Calculated properties

We ran r²SCAN+D4+SOC on I replacing S (I(S)) (next to 4 Cd) in ZnCd3S2Te2 [Pm] (site fraction 1/8) (remark: doubtful: it includes the strain energy of another functional's geometry) and found that its substitution energy E_sub is 1.55 eV. When a perovskite SnCdO3(100) slab (11.2 Å thick layer) is calculated with r2SCAN, the CBM depth below vacuum is 5.19 eV. When a neutral H interstitial (H(i)) in Cu3Au8 [C2/m] (33 atoms/cell) is calculated with rev-vdW-DF2, the DOS near EF (about ±0.4 eV) is 0.295 states/eV per atom. We ran LDA on CoFe7 [R-3m] and found that its DOS near EF (about ±0.4 eV) is 0.978 states/eV per atom, its spin polarization ratio near the Fermi energy is 15.48 % and its largest single-site spin moment (m_max) is 2.434 Bohr magnetons. When In replacing Mn (In(Mn)) in MnSrBaO4 [I4mm] (site fraction 1/4) is calculated with DD-RSH-CAM (remark: doubtful: the run may have ended in a false, metastable or unconverged electronic or spin state), the computed electronic gap between occupied and empty levels is 0.000 eV. We ran OFR2 on AlPt6Ba2P [R-3m] (remark: doubtful: it includes the strain energy of another functional's geometry) and found that its formation energy per atom is -0.84 eV per atom. When Mn replacing Cu (Mn(Cu)) in Cu4AgGd [F-43m] (site fraction 1/16) is calculated with PBEsol, the DOS near EF (about ±0.4 eV) is 0.509 states/eV per atom, the spin polarization ratio near the Fermi energy is -12.25 %, the net spin magnetic moment per cell is 31.95 Bohr magnetons and the largest single-site spin moment (m_max) is 6.997 Bohr magnetons. We ran r2SCAN on a neutral Au vacancy (V(Au)) (next to 7 In and 1 Sb) in In4Au3Sb2 [P3m1] (36-site supercell, all Δμ = 0 relative to the elemental phases) and found that its ΔEf is 0.91 eV. We ran PET-OMat-S (machine-learned potential) on a ZnPd2Ta(110) slab [P4/mmm] (6.0 Å thick layer) and found that its γ_surf is 1.77 J m-2. When the (010) surface of Y6AsSe5 [C2/m] (18.1 Å film) is calculated with PBEsol, the computed electronic band gap is 0.00 eV. We ran r2SCAN on a Ga4N3As(010) slab [Cm] (6.7 Å thick layer) and found that its avg. NN distance rNN is 1.947 Å, its vertical distance between the film's topmost and bottommost nuclei is 6.731 Å and its smallest interatomic separation is 1.838 Å. We ran r2SCAN on an OsFrF6(11-20) slab [R-3] (4.0 Å thick layer) and found that its E_vac − E_VBM is 7.07 eV. When Cr replacing Sc (Cr(Sc)) in wolframite-type TaScO4 (site fraction 1/4) is calculated with HSE06, the computed maximum bandgap in the neighbourhood of the Fermi energy is 4.466 eV, the computed electronic gap between occupied and empty levels is 4.466 eV, the net spin magnetic moment per cell is 3 Bohr magnetons and the largest single-site spin moment (m_max) is 2.632 Bohr magnetons. When a Zn2Pd3Nb(110) slab [P4/mmm] (6.0 Å thick layer) is calculated with HSE06, the WF is 4.34 eV. We ran PBEsol on a NiNaO2(100) slab [Pmmn] (8.4 Å thick layer) and found that its magnetic moment per atom is 0.25 μ_B/atom. When Al2In2CaSrTe5Se3 [P1] is calculated with HSE06, the computed electronic band gap is 1.64 eV. When an ordered Ge0.75Si0.25(110) slab [I-42d] (15.9 Å thick hydrogen-passivated film) is calculated with LDA, the CBM depth below vacuum is 3.29 eV. When a CuAg(001) slab [Cmmm] (4.1 Å thick layer) is calculated with LDA, the WF is 4.45 eV. When Ti substituting for Ca (20-fold site) in CaNi2Ga [C2/m] (1 in 9) is calculated with r²SCAN+rVV10, the DOS near EF (about ±0.4 eV) is 0.544 states/eV per atom, the spin polarization ratio near the Fermi energy is 5.32 %, the net spin magnetic moment per cell is 1.487 Bohr magnetons and the largest single-site spin moment (m_max) is 1.270 Bohr magnetons. We ran WC on ZnCd2MgTe4 [Pmm2] and found that its computed maximum bandgap in the neighbourhood of the Fermi energy is 1.016 eV and its computed electronic gap between occupied and empty levels is 1.016 eV. We ran r2SCAN on O substituting for N in Cr3CN [Cmcm] (1 in 6) and found that its DOS near EF (about ±0.4 eV) is 0.727 states/eV per atom. When AuSr6Ba2 [Fm-3m] is calculated with WC (remark: doubtful: it includes the strain energy of another functional's geometry), the formation energy per atom is -0.17 eV per atom. When Sb replacing Cd (Sb(Cd)) (next to 4 Se) in Cd3Se2Te [P31m] (site fraction 1/18) is calculated with PBEsol+D3 (remark: doubtful: the moment doesn't fit the electron count, so bands are partly filled on this k-mesh), the net spin magnetic moment per cell is 0.754 Bohr magnetons and the largest single-site spin moment (m_max) is 0.212 Bohr magnetons. We ran r²SCAN+rVV10 on a neutral Co vacancy (V(Co)) in Ni4PtCo2Fe [Pmmm] (32-site supercell, all Δμ = 0 relative to the elemental phases) and found that its ΔEf is 1.61 eV.